Crystal & Symmetry & System & Theory & Remark & Surface energy [J/m²] \\
\hline
Ba2MgBi2 & Cmc21, No. 36 & (1 1 0) facet, 19.2 Å thick film & PBEsol & - & 0.67 \\
CdZn4S5 & Imm2 & (100) surface, 7.7 Å film & r²SCAN+D3(BJ) & - & 0.66 \\
WN & Pm-3m & (110) surface, 9.6 Å film & PET-OMat-S (machine-learned potential) & - & 2.94 \\
LiBaGaP2 & C2/m & (100) surface, 16.2 Å film & PET-OMAD-S+D3(BJ) (machine-learned potential) & - & 1.24 \\
Ti5Te & Cmmm & (100) surface, 6.0 Å film & LDA & doubtful: it includes the strain energy of another functional's geometry & 1.67 \\
CaNi2Ga2 & I4/mmm, No. 139 & (1 0 0) facet, 8.1 Å thick film & r²SCAN & - & 1.20 \\
WNiSi & Pnma, No. 62 & (0 0 1) facet, 6.9 Å thick film & HISS & doubtful: it includes the strain energy of another functional's geometry & 3.07 \\
CaRuCuSi2 & I-4m2, No. 119 & (1 0 0) facet, 9.9 Å thick film & r²SCAN+SOC & - & 1.54 \\